DFT results

ordered In0.125Al0.875P0.5As0.5 (No. 6), neutral point defect As_{Al} (site 7 of 7), 32-atom supercell, elemental reference states by r²SCAN -> E_form 2.74 eV
TaRu2Rh (No. 123), neutral point defect Ru_{Rh}, 32-atom supercell, elemental reference states by r2SCAN+SOC -> E_form 0.60 eV
BaRh6Ge4 (P-6m2), neutral Rh vacancy (5-fold site), 33-atom cell, from the pure elements by HSE (remark: doubtful: it includes the strain energy of another functional's geometry) -> E_form 2.35 eV
In4N3P (No. 156), neutral point defect V_{N} (site 3 of 3), 32-atom supercell, elemental reference states by HSE (remark: doubtful: it includes the strain energy of another functional's geometry) -> E_form 1.68 eV
Si5C (Cmc21), neutral F interstitial, 60-atom cell, C-rich by r²SCAN -> E_form -3.31 eV
ZrPt6Zn5 (No. 12), neutral point defect V_{Zn} (site 2 of 3), 36-atom supercell, elemental reference states by r2SCAN+SOC (remark: doubtful: it includes the strain energy of another functional's geometry) -> E_form 1.25 eV
MgAc2O4 (No. 139), neutral point defect V_{Mg}, 35-atom supercell, elemental reference states by GGA-PBEsol -> E_form 7.95 eV
Sn3Ge7Si2 (P3m1), neutral Ge-on-Sn antisite (next to 1 Ge and 3 Sn), 36-atom cell, from the pure elements by GGA-PBEsol -> E_form -0.29 eV
Sr2Zn3Ga4Si (No. 115), neutral point defect V_{Zn} (5-fold site), 30-atom supercell, elemental reference states by GGA-PBEsol -> E_form 1.05 eV
Mo8Ga40Ge (R-3), neutral Ga vacancy (site 1 of 8), 49-atom cell, from the pure elements by LDA (remark: doubtful: it includes the strain energy of another functional's geometry) -> E_form 1.02 eV
Ga7P3As3Sb (Cm), neutral Sb-on-As antisite (site 3 of 3), 42-atom cell, from the pure elements by PET-OMat-S+D3(BJ) (machine-learned potential) -> E_form 0.68 eV
Ti3Ga (No. 223), neutral point defect H_{i}, 32-atom host supercell, Ga-rich regime by r2SCAN+SOC -> E_form -0.51 eV
ScPd5S (P4/mmm), neutral Sc-on-Pd antisite (12-fold site), 28-atom cell, from the pure elements by MACE-MPA-0 (machine-learned potential) -> E_form 0.37 eV
Rb2LiAlH6 (P-3m1), neutral Al-on-Li antisite, 60-atom cell, from the pure elements by r2SCAN+rVV10 -> E_form 3.44 eV
ordered CoNi3Si0.5Ge1.5 (No. 6), neutral point defect V_{Co} (next to 5 Ge and 8 Ni), 24-atom supercell, elemental reference states by HSE (remark: doubtful: it includes the strain energy of another functional's geometry) -> E_form -0.23 eV
HfV8W3 (No. 156), neutral point defect Hf_{V} (site 1 of 4), 36-atom supercell, elemental reference states by r2SCAN+rVV10 -> E_form 1.40 eV
Zr3Pt2PdZn3 (No. 157), neutral point defect B_{i}, 27-atom supercell, elemental reference states by r²SCAN -> E_form 1.20 eV
Sr2CaMoN4 (No. 31), neutral point defect V_{Sr}, 32-atom supercell, elemental reference states by HSE (remark: doubtful: it includes the strain energy of another functional's geometry) -> E_form 5.98 eV
La2Ir3NiP4 (No. 115), neutral point defect P_{Ni}, 40-atom supercell, elemental reference states by vdW-DF-C09 (remark: doubtful: it includes the strain energy of another functional's geometry) -> E_form 0.49 eV
MgScIrPt (No. 99), neutral point defect V_{Mg}, 32-atom supercell, elemental reference states by TM (remark: doubtful: it includes the strain energy of another functional's geometry) -> E_form 3.08 eV
Co5PtAl6 (No. 65), neutral point defect Al_{Co} (site 3 of 3), 36-atom supercell, elemental reference states by HSE (remark: doubtful: it includes the strain energy of another functional's geometry) -> E_form 0.75 eV
Ba2Au3Si (No. 25), neutral point defect Si_{Au} (next to 3 Au), 24-atom supercell, elemental reference states by HSE (remark: doubtful: it includes the strain energy of another functional's geometry) -> E_form 0.26 eV
ScPtZn (No. 157), neutral point defect V_{Zn}, 27-atom supercell, elemental reference states by r2SCAN+D3(BJ) -> E_form 1.59 eV
Al3PAsSb (No. 156), neutral point defect V_{As} (site 1 of 2), 48-atom supercell, elemental reference states by GGA-PBEsol (remark: doubtful) -> E_form 3.57 eV
Hg5ZnSeTe5 (No. 1), neutral point defect Zn_{Hg} (site 3 of 5), 36-atom supercell, elemental reference states by HSE (remark: doubtful: it includes the strain energy of another functional's geometry) -> E_form -0.66 eV
Sc3PtC (No. 74), neutral point defect Pt_{Sc} (15-fold site), 30-atom supercell, elemental reference states by r2SCAN-L (remark: doubtful: it includes the strain energy of another functional's geometry) -> E_form 0.09 eV
SrRh4Ga6 (No. 187), neutral point defect Sr_{i}, 33-atom supercell, elemental reference states by HSE (remark: doubtful: it includes the strain energy of another functional's geometry) -> E_form 4.82 eV
MgLaAu4Zn2 (No. 166), neutral point defect V_{Mg}, 32-atom supercell, elemental reference states by r2SCAN+SOC (remark: doubtful: it includes the strain energy of another functional's geometry) -> E_form 1.33 eV
Al4Hf2ZrC6 (R-3m), neutral H interstitial, 52-atom cell, from the pure elements by BLYP (remark: doubtful: it includes the strain energy of another functional's geometry) -> E_form 0.31 eV
MgAl2GeN4 (No. 6), neutral point defect Ge_{i}, 32-atom supercell, elemental reference states by PBEsol+D3 (remark: doubtful: it includes the strain energy of another functional's geometry) -> E_form 7.81 eV
CaPd6In6 (C2/m), neutral Pd vacancy (site 2 of 2), 26-atom cell, from the pure elements by HSE (remark: doubtful: it includes the strain energy of another functional's geometry) -> E_form 1.77 eV
Sc3Si5 (P31m), neutral Si interstitial, 24-atom cell, Sc-rich by AM05 (remark: doubtful: it includes the strain energy of another functional's geometry) -> E_form 2.53 eV